Computed values

With PBE+D3(BJ), we obtain for P4Te3 [R-3m, no. 166] a density of 5.619 g/cm³, a mean distance to the nearest neighbour of 2.649 Å, a lattice constant a of 3.801 Å, a lattice constant c of 35.91 Å and a mean distance from the P site to its first shell of neighbours of 2.661 Å.
With GGA-PBE, we obtain for In3Ga5Sb8 [Pm] (+1% uniaxial strain along [001]) a volume of 32.6 Å³/atom.
With GGA-PBE, we obtain for InGaAl5As7 [Cm] (+2% uniaxial strain along [010], other dimensions held) a mean distance to the nearest neighbour of 2.502 Å, a shortest distance from Al to its first shell of neighbours of 2.475 Å and a longest distance from Al to its first shell of neighbours of 2.523 Å.
With r2SCAN+D3(BJ), we obtain for MoN (molybdenum mononitride) [I4/mmm, no. 139] a calculated band gap of 0.00 eV. Experimentally, MoN (hexagonal, ordered, P63mc) has a band gap of 0 eV (a metal, no gap).
Calculations on Al2GaInN4 [P-42m, no. 111] (strained +6.75% in shear between [110] and [001]) with GGA-PBEsol yield a lowest optical phonon at the zone centre (negative if imaginary) of 152.5 cm⁻¹, a mean electronic relative permittivity of 5.788 and a long-wavelength refractive index (mean over directions) of 2.406.
Calculations on a 2D form of AuP with GGA-PBEsol yield a mean in-plane Young's modulus of the sheet of 24.27 N/m.
Calculations on Ba2TiMnO6 [P4/mmm] (on the lattice of Sr2TiMnO6) with GGA-PBE yield a magnetic moment of 0.30 μB/atom.
With PBE+D3, we obtain for Al3P2As [P3m1, no. 156] (remark: without LO-TO splitting) a highest zone-center phonon of 437 cm-1.
Calculations on SnSi3Ge4 [Cm] (+1.6% biaxial strain in the (001) plane, other dimensions held) with GFN1-xTB (tight binding) (remark: doubtful: the gap is so narrow that the bands may be crossed or inverted) yield a calculated band gap of 0.10 eV.
Calculations on a sheet of MoSTe (+2% uniaxial strain along a shortest lattice vector) with GGA-PBE yield an energy relative to the unstrained cell of 3.670 meV/atom and a uniaxial stress, positive in tension of 1.803 N/m.
With GGA-PBEsol, we obtain for ordered Hf0.25Zr0.75O2 [P-4m2, no. 115] (uniaxial [110] strain of -1%) a volume of 11.0 Å³/atom.
Calculations on β-tungsten diphosphide (biaxially strained by +2.4% in the (001) plane, cell otherwise fixed) with PET-MAD-S 1.6 (machine-learned potential) yield an energy relative to the unstrained cell of 21.88 meV/atom and a mean in-plane stress, positive in tension of 9.601 GPa.